Computed values

Task: estimate the r²SCAN result for KTeO2F (space group P2_1/c, monoclinic).
Answer: energy of formation -1.83 eV/atom

Task: estimate the r²SCAN result for Zn2MnSe3 (space group Cc).
Answer: energy of formation -0.87 eV/atom

Q: What does r²SCAN give for Rh4PdGa3 (space group P4/mmm)?
A: The energy of formation is -0.53 eV/atom.

Task: estimate the r²SCAN result for Ba4NpZr3O12 (space group Im-3m, cubic).
Answer: energy of formation -3.53 eV/atom

Task: estimate the r²SCAN+rVV10 result for Na2LiInBr4 (space group Cmcm).
Answer: energy of formation -1.48 eV/atom

Q: What does r²SCAN give for LaCo2Al3 (space group Cmcm, orthorhombic)?
A: The energy of formation is -0.46 eV/atom.

Q: What does r²SCAN give for Sc2Mg (space group I4/mmm, tetragonal)?
A: The energy of formation is -0.03 eV/atom.

Task: estimate the r²SCAN+U+rVV10 result for CsSmMnBr6 (space group P312, trigonal).
Answer: energy of formation -1.81 eV/atom

Q: What does r²SCAN give for SrAu8Bi3 (space group P3m1, trigonal)?
A: The energy of formation is -0.20 eV/atom.

Q: What does r²SCAN give for HfRh4Al3 (space group R-3m, rhombohedral)?
A: The energy of formation is -1.09 eV/atom.

Q: What does r²SCAN give for YAg3Se3 (space group P-31m)?
A: The energy of formation is -0.85 eV/atom.

Task: estimate the r²SCAN result for Ti2BiS (space group R-3m).
Answer: energy of formation -0.85 eV/atom

Q: What does r²SCAN give for Ca2Ni4IrSb3 (space group P-4m2, tetragonal)?
A: The energy of formation is -0.44 eV/atom.

Task: estimate the r²SCAN+rVV10 result for Ba6PdSe5 (space group C2/m, monoclinic).
Answer: energy of formation -2.05 eV/atom

Task: estimate the r²SCAN+rVV10 result for CaCd3I8 (space group R-3m, rhombohedral).
Answer: energy of formation -0.98 eV/atom

Q: What does r²SCAN give for Sr3MoO6 (space group P2_1/c, monoclinic)?
A: The energy of formation is -2.86 eV/atom.

Q: What does r²SCAN+rVV10 give for C8H5ClO3 (space group P2_1/c, monoclinic)?
A: The energy of formation is -0.32 eV/atom.

Task: estimate the r²SCAN result for Ni2Cu3In (space group P6/mmm).
Answer: energy of formation 0.02 eV/atom

Task: estimate the r²SCAN result for LaPt2P2 (space group I4/mmm, tetragonal).
Answer: energy of formation -1.15 eV/atom

Q: What does r²SCAN+U give for Co3Mn(PO4)4 (space group Pm, monoclinic)?
A: The energy of formation is -2.01 eV/atom.

Task: estimate the r²SCAN result for SrCoIrP2 (space group I-4m2, tetragonal).
Answer: energy of formation -0.87 eV/atom

Q: What does r²SCAN give for AgIr2O6 (space group P-31m)?
A: The energy of formation is -0.63 eV/atom.

Task: estimate the r²SCAN result for Ce3Pu2TaN6 (space group C2/m).
Answer: energy of formation -1.60 eV/atom

Q: What does r²SCAN give for ScPd2In7 (space group I4/mmm)?
A: The energy of formation is -0.46 eV/atom.

Q: What does r²SCAN give for NiCu (space group Cm)?
A: The energy of formation is 0.07 eV/atom.

Q: What does r²SCAN+rVV10 give for C18H16BrS8 (space group P-1, triclinic)?
A: The energy of formation is 0.06 eV/atom.

Task: estimate the r²SCAN+rVV10 result for Tl2SbCl3F2 (space group P-1).
Answer: energy of formation -1.63 eV/atom

Q: What does r²SCAN+rVV10 give for Y6BeBr10 (space group P-1, triclinic)?
A: The energy of formation is -1.72 eV/atom.

Q: What does r²SCAN give for TbLuCu2O2Se2 (space group P4mm, tetragonal)?
A: The energy of formation is -2.16 eV/atom.

Q: What does r²SCAN give for Li4CaP2 (space group R-3m, rhombohedral)?
A: The energy of formation is -0.97 eV/atom.

Q: What does r²SCAN+rVV10 give for Rb5Pa3Te8 (space group R-3m, rhombohedral)?
A: The energy of formation is -1.19 eV/atom.

Q: What does r²SCAN+rVV10 give for CoSb2Se4 (space group C2/m, monoclinic)?
A: The energy of formation is -0.26 eV/atom.